First-principles data

1. CaV2O4 (space group Fddd, No. 70): r²SCAN+U shear modulus 31 GPa, Young's modulus 85 GPa
2. Ba2B2O5 (space group P-1, No. 2): DFT (PBEsol) shear modulus 18 GPa, Young's modulus 49 GPa
3. Ti2C (space group Fd-3m, No. 227): DFT (r2SCAN) shear modulus 79.6 GPa, Young's modulus 203 GPa
4. SrLa2Al3O9 (space group P-3m1, No. 164): DFT (r2SCAN) shear modulus 108 GPa, Young's modulus 273 GPa
5. HoNi4Au (space group F-43m, No. 216): DFT (r2SCAN) shear modulus 74 GPa, Young's modulus 194 GPa
6. Ti2Fe4SnSi (space group P4/mmm): DFT (r2SCAN) shear modulus 148 GPa, Young's modulus 352 GPa
7. LiBeGa3As4 (space group I222, No. 23): DFT (r2SCAN) shear modulus 52 GPa, Young's modulus 125 GPa
8. Ag2HgSnSe3S (space group Cm, No. 8): r²SCAN+rVV10 shear modulus 11 GPa, Young's modulus 31 GPa
9. IrSbS (space group Pmn21, No. 31): r²SCAN+rVV10 shear modulus 85 GPa, Young's modulus 214 GPa
10. ordered Sr0.75Ca0.25Bi3 (space group Pm, No. 6): r²SCAN+rVV10 shear modulus 17 GPa, Young's modulus 43 GPa
11. Bi2MgO4 (space group R-3m, No. 166): r²SCAN+rVV10 shear modulus 24 GPa, Young's modulus 64 GPa
12. TiNi12Si3 (space group Im-3m, No. 229): DFT (r2SCAN) shear modulus 103 GPa, Young's modulus 268 GPa